{"compound": "melt-quenched amorphous InGaZnO₄ (quench rate 270 K/ps)", "system": "O atom (neighbours Ga at 1.95 Å (which has 5 O), Zn at 2.02 Å (5 O), Zn at 2.04 Å (4 O), In at 2.25 Å (5 O)), pristine, quenched model 5, 1 eV broadening, energies calibrated against the measured ZnO peak", "method": "r2SCAN with a full core hole", "remark": "such values missed their lab check; a learned potential made the glass", "onset of the O K-edge absorption (where the cross-section reaches 0.25 Mb) [eV]": 531.88, "centroid of the O K-edge absorption (over 528 to 548 eV) [eV]": 538.70, "peak energy of the O K-edge absorption (1st of 3 peaks) [eV]": 533.7, "peak energy of the O K-edge absorption (2nd of 3 peaks) [eV]": 538.6, "peak energy of the O K-edge absorption (3rd of 3 peaks) [eV]": 541.8}
{"compound": "amorphous In-Ga oxide (In:Ga = 1:2)", "system": "O atom (neighbours Ga at 1.86 Å (which has 4 O), Ga at 1.86 Å (4 O), In at 2.19 Å (5 O); 3.72 Å from the defect) at an O vacancy (charge 0; the missing O was bonded to 1 In and 2 Ga; nearest metals Ga at 1.6 Å, In at 1.7 Å, Ga at 1.9 Å, Ga at 3.0 Å and Ga at 3.4 Å), 1 eV broadening, energy scale calibrated to ZnO's measured peak", "method": "r2SCAN with a full core hole", "remark": "such values missed their lab check; a learned potential made the glass", "onset of the O K-edge absorption (where the cross-section reaches 0.25 Mb) [eV]": 532.30, "centroid of the O K-edge absorption (over 528 to 548 eV) [eV]": 538.74, "peak energy of the O K-edge absorption (1st of 4 peaks) [eV]": 533.6, "peak energy of the O K-edge absorption (2nd of 4 peaks) [eV]": 537.7, "peak energy of the O K-edge absorption (3rd of 4 peaks) [eV]": 541.6, "peak energy of the O K-edge absorption (4th of 4 peaks) [eV]": 545.8}